DFT results

r2SCAN predicts that La6BiAs3Te2 (space group P-1, no. 2) has a density of states within about 0.4 eV of the Fermi level of 0.379 states/eV per atom. PBEsol gives indium substituting for aluminum in BiRu2AlO6 (space group R3, no. 146) (1/4 substitution) a density of states within about 0.4 eV of the Fermi level of 0.570 states/eV per atom, a spin polarisation near the Fermi level of -35.96 %, a net spin moment of the cell of 7.492 μB and a largest spin moment on one atom of 0.607 μB. PBEsol predicts that a neutral iron vacancy defect (site 1 of 3) in Fe5Ga3 (space group Cmmm, no. 65) (calculated in a cell of 32 atoms) has a density of states within about 0.4 eV of the Fermi level of 0.854 states/eV per atom, a spin polarisation near the Fermi level of -55.97 %, a net spin moment of the cell of 38.14 μB and a largest spin moment on one atom of 2.137 μB. WC gives Ta2Nb10Sn3As (space group Pmmm, no. 47) a density of states within about 0.4 eV of the Fermi level of 1.014 states/eV per atom.